First-principles data

HSE predicts that Cu on the Bi site (Cu_{Bi}) in rhombohedral bismuth telluride (chemical potentials referenced to the elemental phases) (remark: not checked against measurements) has a defect formation enthalpy with the Fermi energy at midgap of 0.62 eV, an energetically most favorable charge state, Fermi level halfway between VBM and CBM of -2 e and a ΔE_f(q = -2) with the Fermi energy at the VBM of 1.45 eV.
r²SCAN with HSE06 band edges predicts that C on the Hf site (C_{Hf}) in HZO in Cmmm (dopant-favourable growth limit, (Δμ_C, Δμ_Hf) = (-1.89, -9.21) eV with respect to the elements) (remark: the host itself is unstable; the chemical potentials are unsure; not checked against measurements) has a defect formation enthalpy with the Fermi energy at midgap of 2.59 eV.
r²SCAN with HSE06 band edges predicts that Nb on the Si site (Nb_{Si}) in zinc-blende GeSi in F-43m (chemical potentials referenced to the elemental phases) (remark: not checked against measurements) has a defect formation enthalpy with the Fermi energy at midgap of 2.77 eV and an energetically most favorable charge state, Fermi level halfway between VBM and CBM of -1 e.
r²SCAN with HSE06 band edges predicts that the Cl interstitial (Cl_{i}) in LiNbO3-type lithium tantalate (chemical potentials referenced to the elemental phases) (remark: a lower state may be missing; not checked against measurements) has a defect formation enthalpy with the Fermi energy at midgap of 4.14 eV and an energetically most favorable charge state, Fermi level halfway between VBM and CBM of -1 e.
r²SCAN with HSE06 band edges predicts that Se on the O site (Se_{O}) in magnesium oxide (chemical potentials referenced to the elemental phases) (remark: not checked against measurements) has a defect formation enthalpy with the Fermi energy at midgap of 7.58 eV and an energetically most favorable charge state, Fermi level halfway between VBM and CBM of 0.00 e.
rev-vdW-DF2 with HSE06 band edges gives the As interstitial (As_{i}) in anatase (titanium dioxide) (chemical potentials referenced to the elemental phases) (remark: a lower state may be missing; an unsure finite-size correction; not checked against measurements) a defect formation enthalpy with the Fermi energy at midgap of -1.94 eV and an energetically most favorable charge state, Fermi level halfway between VBM and CBM of 5 e.
r²SCAN with HSE06 band edges predicts that Sb on the Al site (Sb_{Al}) in Al7BN8 in Cm (ordered alloy, 4b site with 4 N nearest neighbors at an average distance of 1.90 Å, chemical potentials set to those of the pure elements) (remark: not checked against measurements) has a defect formation enthalpy with the Fermi energy at midgap of 5.99 eV and an energetically most favorable charge state, Fermi level halfway between VBM and CBM of 2 e.
HSE gives the Co interstitial (Co_{i}) in cubic strontium titanate (chemical potentials referenced to the elemental phases) (remark: a lower state may be missing; a hybrid suits this metal reservoir poorly; not checked against measurements) a defect formation enthalpy with the Fermi energy at midgap of 0.83 eV, an energetically most favorable charge state, Fermi level halfway between VBM and CBM of 2 e, a ΔE_f(q = +3) with the Fermi energy at the VBM of -3.95 eV, a ΔE_f(q = +2) with the Fermi energy at the VBM of -2.50 eV and a ΔE_f(q = +1) with the Fermi energy at the VBM of 0.41 eV.
rev-vdW-DF2 with HSE06 band edges gives interstitial Ti in Cu2O in Pn-3m (with the pure elements as reservoirs) (remark: a lower state may be missing; not checked against measurements) a defect formation enthalpy with the Fermi energy at midgap of 0.43 eV and an energetically most favorable charge state, Fermi level halfway between VBM and CBM of 2 e.
rev-vdW-DF2 with HSE06 band edges gives Ge on the Te site (Ge_{Te}) in paratellurite (tellurium dioxide) (chemical potentials referenced to the elemental phases) (remark: not checked against measurements) a defect formation enthalpy with the Fermi energy at midgap of -0.47 eV and an energetically most favorable charge state, Fermi level halfway between VBM and CBM of 0.00 e.
rev-vdW-DF2 with HSE06 band edges predicts that C on the Y site (C_{Y}) in YAl3N4 in Cm (ordered structure, atoms exchanged with the bulk elements) (remark: not checked against measurements) has a defect formation enthalpy with the Fermi energy at midgap of 3.46 eV and an energetically most favorable charge state, Fermi level halfway between VBM and CBM of 1 e.
r²SCAN with HSE06 band edges predicts that the O interstitial (O_{i}) in InAl7N8 in Cm (ordered structure, atoms exchanged with the bulk elements) (remark: a lower state may be missing; not checked against measurements) has a defect formation enthalpy with the Fermi energy at midgap of 0.75 eV and an energetically most favorable charge state, Fermi level halfway between VBM and CBM of 0.00 e.
HSE predicts that Ta on the Al site (Ta_{Al}) in cubic aluminum phosphide (chemical potentials referenced to the elemental phases) (remark: a hybrid suits this metal reservoir poorly; not checked against measurements) has a defect formation enthalpy with the Fermi energy at midgap of 2.42 eV, an energetically most favorable charge state, Fermi level halfway between VBM and CBM of 1 e, a ΔE_f(q = +2) with the Fermi energy at the VBM of 0.59 eV, a ΔE_f(q = +1) with the Fermi energy at the VBM of 1.28 eV and a ΔE_f(q = 0) with the Fermi energy at the VBM of 2.60 eV.
r²SCAN with HSE06 band edges gives Ru on Ba's site in tetragonal BaTiO3 in P4mm (with the pure elements as reservoirs) (remark: the perfect host is probably unstable at 0 K; not checked against measurements) a defect formation enthalpy with the Fermi energy at midgap of 6.89 eV and an energetically most favorable charge state, Fermi level halfway between VBM and CBM of 2 e.
r²SCAN with HSE06 band edges gives Cu on Zn's site in wurtzite ZnO in P63mc (with the pure elements as reservoirs) (remark: not checked against measurements) a defect formation enthalpy with the Fermi energy at midgap of 2.58 eV and an energetically most favorable charge state, Fermi level halfway between VBM and CBM of 0.00 e.
HSE gives Sn on the As site (Sn_{As}) in monoclinic arsenic telluride (Wyckoff letter i, multiplicity 4, first shell of 6 Te, mean neighbour distance 2.87 Å, atoms exchanged with the pure elements) (remark: not checked against measurements) a defect formation enthalpy with the Fermi energy at midgap of -0.25 eV, an energetically most favorable charge state, Fermi level halfway between VBM and CBM of 1 e, a ΔE_f(q = +1) with the Fermi energy at the VBM of -0.64 eV, a ΔE_f(q = 0) with the Fermi energy at the VBM of -0.20 eV and a ΔE_f(q = -1) with the Fermi energy at the VBM of 0.28 eV.
rev-vdW-DF2 with HSE06 band edges predicts that C on the Sb site (C_{Sb}) in orthorhombic antimony selenide (at the 4c position, 5 × Se at ⟨d⟩ = 2.84 Å, Δμ = 0 for every species exchanged, relative to its elemental phase) (remark: not checked against measurements) has a defect formation enthalpy with the Fermi energy at midgap of 3.57 eV and an energetically most favorable charge state, Fermi level halfway between VBM and CBM of 1 e.
r²SCAN with HSE06 band edges gives B on the Al site (B_{Al}) in normal spinel magnesium aluminate (chemical potentials referenced to the elemental phases) (remark: not checked against measurements) a defect formation enthalpy with the Fermi energy at midgap of 4.50 eV and an energetically most favorable charge state, Fermi level halfway between VBM and CBM of 0.00 e.
r²SCAN with HSE06 band edges gives B on the Al site (B_{Al}) in alpha-alumina in R-3c (chemical potentials referenced to the elemental phases) (remark: not checked against measurements) a defect formation enthalpy with the Fermi energy at midgap of 3.66 eV and an energetically most favorable charge state, Fermi level halfway between VBM and CBM of 0.00 e.
HSE gives Si on the S site (Si_{S}) in rhombohedral molybdenum disulfide (substitutional 3a site bonded to 3 Mo, mean bond length at the site 2.40 Å, atoms exchanged with the pure elemental phases) (remark: a lower state may be missing; not checked against measurements) a defect formation enthalpy with the Fermi energy at midgap of 2.93 eV, an energetically most favorable charge state, Fermi level halfway between VBM and CBM of -1 e, a ΔE_f(q = 0) with the Fermi energy at the VBM of 3.27 eV, a ΔE_f(q = -1) with the Fermi energy at the VBM of 3.60 eV and a ΔE_f(q = -2) with the Fermi energy at the VBM of 4.64 eV.
HSE predicts that Cu on the W site (Cu_{W}) in 2H-tungsten diselenide (chemical potentials referenced to the elemental phases) (remark: a hybrid suits this metal reservoir poorly; not checked against measurements) has a defect formation enthalpy with the Fermi energy at midgap of 4.71 eV, an energetically most favorable charge state, Fermi level halfway between VBM and CBM of -1 e, a ΔE_f(q = 0) with the Fermi energy at the VBM of 4.91 eV, a ΔE_f(q = -1) with the Fermi energy at the VBM of 5.47 eV and a ΔE_f(q = -2) with the Fermi energy at the VBM of 6.66 eV.
rev-vdW-DF2 with HSE06 band edges predicts that Sb on the Hf site (Sb_{Hf}) in zircon-type hafnium silicate (chemical potentials referenced to the elemental phases) (remark: not checked against measurements) has a defect formation enthalpy with the Fermi energy at midgap of 8.12 eV and an energetically most favorable charge state, Fermi level halfway between VBM and CBM of -1 e.
rev-vdW-DF2 with HSE06 band edges gives the Ru interstitial (Ru_{i}) in 2H-tungsten disulfide (chemical potentials referenced to the elemental phases) (remark: a lower state may be missing; not checked against measurements) a defect formation enthalpy with the Fermi energy at midgap of 3.37 eV and an energetically most favorable charge state, Fermi level halfway between VBM and CBM of -1 e.
r²SCAN+rVV10 with HSE06 band edges predicts that Sn on the In site (Sn_{In}) in In3AlAs4 in P-43m (ordered structure, atoms exchanged with the bulk elements) (remark: not checked against measurements) has a defect formation enthalpy with the Fermi energy at midgap of 0.41 eV and an energetically most favorable charge state, Fermi level halfway between VBM and CBM of 1 e.
rev-vdW-DF2 with HSE06 band edges gives Sb on the Ta site (Sb_{Ta}) in B-tantalum pentoxide in C2/c (chemical potentials referenced to the elemental phases) (remark: not checked against measurements) a defect formation enthalpy with the Fermi energy at midgap of 5.67 eV and an energetically most favorable charge state, Fermi level halfway between VBM and CBM of 0.00 e.
rev-vdW-DF2 with HSE06 band edges predicts that La on the Si site (La_{Si}) in sinoite (disilicon dinitride oxide) (chemical potentials referenced to the elemental phases) (remark: not converged with the cell's size; not checked against measurements) has a defect formation enthalpy with the Fermi energy at midgap of 2.28 eV and an energetically most favorable charge state, Fermi level halfway between VBM and CBM of -1 e.
HSE gives Na on the In site (Na_{In}) in indium phosphide (chemical potentials referenced to the elemental phases) (remark: not checked against measurements) a defect formation enthalpy with the Fermi energy at midgap of 2.32 eV, an energetically most favorable charge state, Fermi level halfway between VBM and CBM of -2 e, a ΔE_f(q = -1) with the Fermi energy at the VBM of 3.20 eV and a ΔE_f(q = -2) with the Fermi energy at the VBM of 3.74 eV.
HSE gives the As interstitial (As_{i}) in GeSi3 in P-4m2 (ordered structure, atoms exchanged with the bulk elements) (remark: a lower state may be missing; not checked against measurements) a defect formation enthalpy with the Fermi energy at midgap of 3.76 eV, an energetically most favorable charge state, Fermi level halfway between VBM and CBM of 1 e, a ΔE_f(q = +1) with the Fermi energy at the VBM of 3.29 eV, a ΔE_f(q = 0) with the Fermi energy at the VBM of 3.76 eV and a ΔE_f(q = -1) with the Fermi energy at the VBM of 4.35 eV.
rev-vdW-DF2 with HSE06 band edges predicts that Y on the Cd site (Y_{Cd}) in wurtzite cadmium sulfide (chemical potentials referenced to the elemental phases) (remark: not checked against measurements) has a defect formation enthalpy with the Fermi energy at midgap of -3.18 eV and an energetically most favorable charge state, Fermi level halfway between VBM and CBM of 1 e.
HSE predicts that Mn on the Ga site (Mn_{Ga}) in gallium nitride (chemical potentials referenced to the elemental phases) (remark: a hybrid suits this metal reservoir poorly; not checked against measurements) has a defect formation enthalpy with the Fermi energy at midgap of 1.14 eV, an energetically most favorable charge state, Fermi level halfway between VBM and CBM of -1 e, a ΔE_f(q = +2) with the Fermi energy at the VBM of -0.19 eV, a ΔE_f(q = +1) with the Fermi energy at the VBM of 0.27 eV, a ΔE_f(q = 0) with the Fermi energy at the VBM of 1.16 eV and a ΔE_f(q = -1) with the Fermi energy at the VBM of 2.75 eV.
HSE gives Si on the O site (Si_{O}) in monoclinic zirconia in P2_1/c (4e Wyckoff site, 3 Zr + 1 O neighbours, mean distance 2.21 Å, chemical potentials set to the elemental phases) (remark: an unsure finite-size correction; not checked against measurements) a defect formation enthalpy with the Fermi energy at midgap of 3.95 eV, an energetically most favorable charge state, Fermi level halfway between VBM and CBM of 6 e and a ΔE_f(q = +6) with the Fermi energy at the VBM of -11.85 eV.
HSE predicts that Gd on the Sn site (Gd_{Sn}) in α-tin monoxide (chemical potentials referenced to the elemental phases) (remark: an unsure finite-size correction; the guest's 4f shell is frozen; not checked against measurements) has a defect formation enthalpy with the Fermi energy at midgap of -3.81 eV, an energetically most favorable charge state, Fermi level halfway between VBM and CBM of 1 e and a ΔE_f(q = +1) with the Fermi energy at the VBM of -3.98 eV.